Computed values

[PET-OMat-S (machine-learned potential)] Pt2Co3Si4 (P3m1): lowest zone-center optical phonon frequency (negative if imaginary) = 57.79 cm^-1
[GFN1-xTB (tight binding)] trigonal PbSi₃CGe₃ (P3m1): density of states N(E) averaged over approximately E_F ± 0.2 eV = 0.113 states/eV per atom, G_H = 36.83 GPa, modulus of elasticity (Hill average) = 96.16 GPa, elastic tensor component C11 = 140.2 GPa, elastic tensor component C12 = 58.98 GPa, elastic tensor component C13 = 46.56 GPa
[rVV10] triclinic PdTe₂Br₆ (P1̄), at 6 GPa (remark: doubtful: the gap is so narrow that the bands may be inverted): m_e* = 0.40 m_e
[BEEF-vdW] tetragonal LaCuZnGe₂ (I4̄m2): theoretical bandgap = 0.00 eV